- (-111) surface of monoclinic HfO2, originally clean, then dosed with 3.1 HCl per nm², recoil ejection of HfCl from the surface, HfCl given 25.35 eV along the outward surface normal as one unit, bound by 5 Hf-O bonds, Hf 2.47 Å beneath the top atom, 1.31 nm² cell, T = 0 K, one MD run, leaving fragment counted as the kicked atoms and any ligands that stayed on them, without those that detached: r2SCAN molecular dynamics μ of the departing fragment within its integration spheres at 11.8 fs 0.00 μB, μ of the departing fragment within its integration spheres at 22.3 fs 0.00 μB, μ of the departing fragment within its integration spheres at 34.3 fs 0.00 μB, μ of the departing fragment within its integration spheres at 47.8 fs 0.00 μB, μ of the departing fragment within its integration spheres at 62.8 fs 0.00 μB, μ of the departing fragment within its integration spheres at 80.8 fs 0.00 μB